Calculated properties

δ-NiIn / PET-OMAD-S (machine-learned potential) / Poisson's ratio (Hill average): 0.360 / longitudinal speed of sound in a polycrystal: 4.285 km/s / transverse speed of sound in a polycrystal: 2.002 km/s / elastic Debye temperature: 272.6 K
Fr₂PdH₆ (space group Fm3̄m, cubic) / optB86b-vdW / Poisson's ratio (Hill average): 0.345 / longitudinal speed of sound in a polycrystal: 2.022 km/s / transverse speed of sound in a polycrystal: 0.983 km/s / elastic Debye temperature: 120.2 K
HfTaWMo (space group Pm, monoclinic) / DFT-PBEsol / Poisson's ratio (Hill average): 0.358 / longitudinal speed of sound in a polycrystal: 4.391 km/s / transverse speed of sound in a polycrystal: 2.067 km/s / elastic Debye temperature: 268.9 K
LuScGe₂ (space group Amm2, orthorhombic) / DFT-PBEsol / Poisson's ratio (Hill average): 0.238 / longitudinal speed of sound in a polycrystal: 4.760 km/s / transverse speed of sound in a polycrystal: 2.792 km/s / elastic Debye temperature: 342.3 K
half-Heusler ScNiSb / DFT-r2SCAN / Poisson's ratio (Hill average): 0.231 / longitudinal speed of sound in a polycrystal: 5.620 km/s / transverse speed of sound in a polycrystal: 3.324 km/s / elastic Debye temperature: 412.6 K
ZrPtNiCu (space group Pmmm, orthorhombic) / DFT-PBEsol / Poisson's ratio (Hill average): 0.380 / longitudinal speed of sound in a polycrystal: 4.642 km/s / transverse speed of sound in a polycrystal: 2.039 km/s / elastic Debye temperature: 282.2 K
Ca₂ZnSi (space group Amm2, orthorhombic) / DFT-PBEsol / Poisson's ratio (Hill average): 0.231 / longitudinal speed of sound in a polycrystal: 5.320 km/s / transverse speed of sound in a polycrystal: 3.148 km/s / elastic Debye temperature: 357.7 K
LaYSn2 (space group Amm2) / DFT-PBEsol / Poisson's ratio (Hill average): 0.283 / longitudinal speed of sound in a polycrystal: 4.082 km/s / transverse speed of sound in a polycrystal: 2.246 km/s / elastic Debye temperature: 243.0 K
PbF₂ (space group Fm3̄m, cubic) / DFT-PBEsol / Poisson's ratio (Hill average): 0.359 / longitudinal speed of sound in a polycrystal: 3.710 km/s / transverse speed of sound in a polycrystal: 1.739 km/s / elastic Debye temperature: 226.5 K [lab value: Poisson's ratio 0.334 (fluorite, single crystal, 298 K, Hill average of single-crystal constants, resonance), longitudinal speed of sound 3.431 km/s (fluorite, single crystal, 300 K, Hill average of single-crystal constants, ultrasonic pulse), transverse speed of sound 1.717 km/s (fluorite, single crystal, 300 K, Hill average of single-crystal constants, ultrasonic pulse), Debye temperature 218 K (β)]
TiNbMo₂ (space group Pm, monoclinic) / DFT-PBEsol / Poisson's ratio (Hill average): 0.360 / longitudinal speed of sound in a polycrystal: 5.791 km/s / transverse speed of sound in a polycrystal: 2.708 km/s / elastic Debye temperature: 361.1 K
La₃CSb (space group Pm3̄m, cubic) / DFT (LDA) / Poisson's ratio (Hill average): 0.263 / longitudinal speed of sound in a polycrystal: 4.314 km/s / transverse speed of sound in a polycrystal: 2.448 km/s / elastic Debye temperature: 271.2 K
W₃Ti (space group Pm3̄n, cubic) / DFT-PBEsol / Poisson's ratio (Hill average): 0.332 / longitudinal speed of sound in a polycrystal: 5.003 km/s / transverse speed of sound in a polycrystal: 2.509 km/s / elastic Debye temperature: 333.6 K
CdO (space group Pm3̄n, cubic) / DFT (LDA) / Poisson's ratio (Hill average): 0.436 / longitudinal speed of sound in a polycrystal: 4.480 km/s / transverse speed of sound in a polycrystal: 1.505 km/s / elastic Debye temperature: 190.2 K [lab value: CdO (cubic, Fm-3m): Debye temperature 415 K]
Sr₂Ge (space group Fm3̄m, cubic) / DFT-PBEsol / Poisson's ratio (Hill average): 0.253 / longitudinal speed of sound in a polycrystal: 3.760 km/s / transverse speed of sound in a polycrystal: 2.163 km/s / elastic Debye temperature: 216.3 K
VFeRhPt (space group Pmmm, orthorhombic) / DFT-PBEsol (remark: doubtful) / Poisson's ratio (Hill average): 0.249 / longitudinal speed of sound in a polycrystal: 5.818 km/s / transverse speed of sound in a polycrystal: 3.365 km/s / elastic Debye temperature: 471.3 K
LiTiCu₄ (space group F4̄3m, cubic) / DFT-PBEsol / Poisson's ratio (Hill average): 0.305 / longitudinal speed of sound in a polycrystal: 5.459 km/s / transverse speed of sound in a polycrystal: 2.890 km/s / elastic Debye temperature: 410.6 K
La₃ZrO (space group Pm3̄m, cubic) / AM05 / Poisson's ratio (Hill average): 0.291 / longitudinal speed of sound in a polycrystal: 3.994 km/s / transverse speed of sound in a polycrystal: 2.168 km/s / elastic Debye temperature: 245.8 K
ordered Al₀.₅In₀.₅Sc (space group Pmmm, orthorhombic) / DFT-PBEsol / Poisson's ratio (Hill average): 0.258 / longitudinal speed of sound in a polycrystal: 5.371 km/s / transverse speed of sound in a polycrystal: 3.068 km/s / elastic Debye temperature: 372.6 K
Mo₆PtAl (space group Pm3̄, cubic) / DFT-PBEsol / Poisson's ratio (Hill average): 0.292 / longitudinal speed of sound in a polycrystal: 6.325 km/s / transverse speed of sound in a polycrystal: 3.429 km/s / elastic Debye temperature: 460.8 K
Li₃SbO₄ (space group P4̄3n, cubic) / DFT-r2SCAN / Poisson's ratio (Hill average): 0.336 / longitudinal speed of sound in a polycrystal: 4.903 km/s / transverse speed of sound in a polycrystal: 2.438 km/s / elastic Debye temperature: 366.4 K
ZrPtSn (space group F4̄3m, cubic) / DFT-PBEsol / Poisson's ratio (Hill average): 0.299 / longitudinal speed of sound in a polycrystal: 4.770 km/s / transverse speed of sound in a polycrystal: 2.555 km/s / elastic Debye temperature: 306.9 K
ScPd₄Au (space group F4̄3m, cubic) / DFT-PBEsol / Poisson's ratio (Hill average): 0.322 / longitudinal speed of sound in a polycrystal: 4.772 km/s / transverse speed of sound in a polycrystal: 2.443 km/s / elastic Debye temperature: 322.0 K
Cd₃Te₂Cl₂ (space group I2₁3, cubic) / PBE0-1/3+SOC / Poisson's ratio (Hill average): 0.313 / longitudinal speed of sound in a polycrystal: 2.281 km/s / transverse speed of sound in a polycrystal: 1.190 km/s / elastic Debye temperature: 126.6 K
KTaF₆ (space group Fm3̄m, cubic) / PBEsol+D3(BJ)-ATM / Poisson's ratio (Hill average): 0.351
Fe₉Zn₂Cd (space group Cmmm, orthorhombic) / DFT-PBEsol (remark: doubtful) / Poisson's ratio (Hill average): 0.272 / longitudinal speed of sound in a polycrystal: 5.909 km/s / transverse speed of sound in a polycrystal: 3.309 km/s / elastic Debye temperature: 485.9 K
Ti₆ZnSn (space group Pm3̄, cubic) / DFT-HSE06 / Poisson's ratio (Hill average): 0.263 / longitudinal speed of sound in a polycrystal: 6.083 km/s / transverse speed of sound in a polycrystal: 3.447 km/s / elastic Debye temperature: 444.4 K
Y6AlGaC2 (space group Fm-3m) / MACE-MPA-0 (machine-learned potential) / Poisson's ratio (Hill average): 0.200 / longitudinal speed of sound in a polycrystal: 5.897 km/s / transverse speed of sound in a polycrystal: 3.610 km/s / elastic Debye temperature: 418.0 K
KYRuH₆ (space group F4̄3m, cubic) / DFT-HSE06 / Poisson's ratio (Hill average): 0.281 / longitudinal speed of sound in a polycrystal: 5.122 km/s / transverse speed of sound in a polycrystal: 2.828 km/s / elastic Debye temperature: 426.0 K
Sr2ZrPdO6 (space group Fm-3m) / LC-ωPBE / Poisson's ratio (Hill average): 0.262 / longitudinal speed of sound in a polycrystal: 7.418 km/s / transverse speed of sound in a polycrystal: 4.214 km/s / elastic Debye temperature: 597.3 K
CaHe₂SnF₆ (space group Fm3̄m, cubic) / DFT-PBEsol / Poisson's ratio (Hill average): 0.317 / longitudinal speed of sound in a polycrystal: 5.427 km/s / transverse speed of sound in a polycrystal: 2.807 km/s / elastic Debye temperature: 379.0 K
LiZrRhSn (space group F4̄3m, cubic) / DFT (LDA) / Poisson's ratio (Hill average): 0.281 / longitudinal speed of sound in a polycrystal: 5.473 km/s / transverse speed of sound in a polycrystal: 3.023 km/s / elastic Debye temperature: 397.5 K
PbNbO₃ (space group Pm3̄m, cubic) / DFT-r2SCAN / Poisson's ratio (Hill average): 0.415